DFT results

Formula  Case  Theory  Remark  Result
the aqueous cleavage of the Si-H bond of SiHF2-H by OH⁻  3 further explicit waters, etchant at 1 mol/L, associative path  ωB97M-V/SMD//B3LYP-D4  this method missed its lab check; another path, with a much lower barrier, may be taken instead  ΔG‡ at 25 °C (maximum rise in G from the reactants or any prior minimum) 78.8 kJ mol⁻¹; log10 of the pseudo-first-order Eyring rate constant per bond in s⁻¹ at 25 °C and 1 mol/L etchant -1.0
HF2⁻-mediated Si–N bond breaking in the Si(NH2)(OH)2-NHSiH3 cluster model of silicon nitride in water  3 further explicit waters, etchant at 1 mol/L, associative path  ωB97M-V/SMD//B3LYP-D4  this method missed its lab check; probably overstates the barrier, as another protonated group would leave first; ωB97M-V's Si-N barriers are far below those from measured etch rates  ΔG‡ at 25 °C (maximum rise in G from the reactants or any prior minimum) 61.5 kJ mol⁻¹; log10 of the pseudo-first-order Eyring rate constant per bond in s⁻¹ at 25 °C and 1 mol/L etchant 2.0; decimal logarithm of the second-order Eyring rate coefficient per bond in dm³ mol⁻¹ s⁻¹ at 25 °C and infinite dilution 7.8
the aqueous cleavage of the Ge-O bond of GeCl3-OGeH3 (a cluster model of GeO2) by acid hydrolysis with H3O⁺  3 further explicit waters, etchant at 1 mol/L, associative path  ωB97M-V/C-PCM//B3LYP-D4  this method missed its lab check  ΔG‡ at 25 °C (maximum rise in G from the reactants or any prior minimum) 79.1 kJ mol⁻¹; log10 of the pseudo-first-order Eyring rate constant per bond in s⁻¹ at 25 °C and 1 mol/L etchant -1.1
Si(GeH3)(OH)2-GeH3 + OH⁻ + N(CH3)4⁺ reaction (aqueous, Si-Ge cleavage, SiGe cluster model)  3 further explicit waters, etchant at 1 mol/L, its parts already together, associative path  LC-ωPBE-D3(BJ)/SMD//B3LYP-D4  this method missed its lab check; ωB97M-V's barriers for Ge and SiGe are far above those from measured etch rates  ΔG‡ at 25 °C (maximum rise in G from the reactants or any prior minimum) 54.4 kJ mol⁻¹; lg(k/s⁻¹) per bond from Eyring theory at 25 °C and c(preassociated etchant) = 1 mol/L 3.3
H3O⁺-assisted cleavage of the Zr–O bond by HF in water for the Zr(OH)3-OZr(OH)3 cluster model of ZrO2  3 further explicit waters, etchant at 1 mol/L, its parts already together, a path on which the metal first binds the new group  r²SCAN-D4/SMD//B3LYP-D4  this method missed its lab check; the metal has fewer neighbors than in many solids, so may react far more easily than its film; the metal may hold too few waters; ωB97M-V's barriers on metals are below measured ones; forms with a further bridge, which can be much lower, were left out  ΔG‡ at 25 °C (maximum rise in G from the reactants or any prior minimum) 44.7 kJ mol⁻¹; lg(k/s⁻¹) per bond from Eyring theory at 25 °C and c(preassociated etchant) = 1 mol/L 5.0
aqueous cleavage of the Si-F bond of Si(SiH3)3-F (a cluster model of silicon after a halogen's etch) by HO2⁻ (keeping its O-O bond)  3 further explicit waters, etchant at 1 mol/L, associative path  ωB97M-V/C-PCM//B3LYP-D4  this method missed its lab check  Gibbs free energy barrier at 25 °C (largest rise from the reactants or any preceding minimum, including off-path minima) 47.6 kJ mol⁻¹; log10 of the pseudo-first-order Eyring rate constant per bond in s⁻¹ at 25 °C and 1 mol/L etchant 4.4
breaking of the Si–N bond by aqueous HF in a Si(OSiH3)2(OH)-NHSiH3 cluster representing silicon oxynitride  3 further explicit waters, etchant at 1 mol/L, associative path  PBE0-D3(BJ)/SMD//B3LYP-D4  this method missed its lab check; ωB97M-V's Si-N barriers are far below those from measured etch rates  ΔG‡ at 25 °C (maximum rise in G from the reactants or any prior minimum) 56.9 kJ mol⁻¹; log10 of the pseudo-first-order Eyring rate constant per bond in s⁻¹ at 25 °C and 1 mol/L etchant 2.8
aqueous cleavage of the Si-O bond of Si(CH3)3-OSi(OH)3 (a cluster model of a silylated oxide or low-k film) by water (helped by NH3)  3 further explicit waters, etchant at 1 mol/L, an alternative to the lowest path found, associative path  r²SCAN-D4/SMD//B3LYP-D4  this method missed its lab check  ΔG‡ at 25 °C (maximum rise in G from the reactants or any prior minimum) 93.5 kJ mol⁻¹
cleavage of the Ge–H bond in the Ge(SiH3)3–H cluster model of SiGe by OH⁻ in aqueous solution  3 further explicit waters, etchant at 1 mol/L, direct path with no adduct  ωB97M-V/SMD//B3LYP-D4  this method missed its lab check; ωB97M-V's barriers for Ge and SiGe are far above those from measured etch rates  ΔG‡ at 25 °C (maximum rise in G from the reactants or any prior minimum) 125.5 kJ mol⁻¹; log10 of the pseudo-first-order Eyring rate constant per bond in s⁻¹ at 25 °C and 1 mol/L etchant -9.2; decimal logarithm of the second-order Eyring rate coefficient per bond in dm³ mol⁻¹ s⁻¹ at 25 °C and infinite dilution -9.2
cleavage of the Mo–O bond by aqueous Cl⁻ in the MoO2(OH)-OMoO2OH cluster model of MoO3  3 further explicit waters, etchant at 1 mol/L, a path on which the metal first binds the new group  ωB97M-V/SMD//B3LYP-D4  this method missed its lab check; the metal has fewer neighbors than in many solids, so may react far more easily than its film; the metal may hold too few waters; ωB97M-V's barriers on metals are below measured ones; forms with a further bridge, which can be much lower, were left out  ΔG‡ at 25 °C (maximum rise in G from the reactants or any prior minimum) 33.1 kJ mol⁻¹; log10 of the pseudo-first-order Eyring rate constant per bond in s⁻¹ at 25 °C and 1 mol/L etchant 7.0
Si-Si bond oxidation by H2O2 in water (silicon cluster model Si(SiH3)(OH)F-SiH3)  3 further explicit waters, etchant at 1 mol/L, multistep oxidation  ωB97M-V/SMD//B3LYP-D4  this method missed its lab check  ΔG‡ at 25 °C (maximum rise in G from the reactants or any prior minimum) 91.4 kJ mol⁻¹; log10 of the pseudo-first-order Eyring rate constant per bond in s⁻¹ at 25 °C and 1 mol/L etchant -3.2; decimal logarithm of the second-order Eyring rate coefficient per bond in dm³ mol⁻¹ s⁻¹ at 25 °C and infinite dilution -3.2
the aqueous cleavage of the Si-O bond of Si(OH)3-OSi(OSiH3)3 (a cluster model of SiO2) by HF  3 further explicit waters, etchant at 1 mol/L, an alternative to the lowest path found, associative path  ωB97M-V/SMD//B3LYP-D4  this method missed its lab check  ΔG‡ at 25 °C (maximum rise in G from the reactants or any prior minimum) 59.9 kJ mol⁻¹
aqueous cleavage of the Ga-N bond of [Ga(OH)3-NH2]⁻ (a cluster model of GaN in an alkali) by HF with H3O⁺  3 further explicit waters, etchant at 1 mol/L, its parts already together, a path on which the metal first binds the new group  ωB97M-V/SMD//B3LYP-D4  this method missed its lab check; the metal has fewer neighbors than in many solids, so may react far more easily than its film; the metal may hold too few waters; ωB97M-V's barriers on metals are below measured ones  ΔG‡ at 25 °C (maximum rise in G from the reactants or any prior minimum) 35.0 kJ mol⁻¹; lg(k/s⁻¹) per bond from Eyring theory at 25 °C and c(preassociated etchant) = 1 mol/L 6.7
Ge–O bond cleavage in Ge(OH)3-OSi(OH)3 (a cluster model of SiGe oxide) by aqueous OH⁻  3 further explicit waters, etchant at 1 mol/L, associative path  r²SCAN-D4/SMD//B3LYP-D4  this method missed its lab check  ΔG‡ at 25 °C (maximum rise in G from the reactants or any prior minimum) 27.8 kJ mol⁻¹; log10 of the pseudo-first-order Eyring rate constant per bond in s⁻¹ at 25 °C and 1 mol/L etchant 7.9
the aqueous oxidation of the Si-Si bond of SiH(OH)-SiH2 in the ring SiH(OH)(SiH2)4 (a cluster model of amorphous silicon) by H2O2  3 further explicit waters, etchant at 1 mol/L, multistep oxidation  ωB97M-V/C-PCM//B3LYP-D4  this method missed its lab check  ΔG‡ at 25 °C (maximum rise in G from the reactants or any prior minimum) 85.0 kJ mol⁻¹; log10 of the pseudo-first-order Eyring rate constant per bond in s⁻¹ at 25 °C and 1 mol/L etchant -2.1
Ga–O scission by HCl(aq) in a cluster model of In, Ga, Zn or Sn oxide such as IGZO or ITO (Ga(OH)2(H2O)–OSn(OH)3)  3 further explicit waters, etchant at 1 mol/L, its parts already together, a path on which the metal first binds the new group  LC-ωPBE-D3(BJ)/SMD//B3LYP-D4  this method missed its lab check; the vibrations don't confirm a saddle; the metal has fewer neighbors than in many solids, so may react far more easily than its film; the metal may hold too few waters; ωB97M-V's barriers on metals are below measured ones; forms with a further bridge, which can be much lower, were left out  ΔG‡ at 25 °C (maximum rise in G from the reactants or any prior minimum) 20.1 kJ mol⁻¹; lg(k/s⁻¹) per bond from Eyring theory at 25 °C and c(preassociated etchant) = 1 mol/L 9.3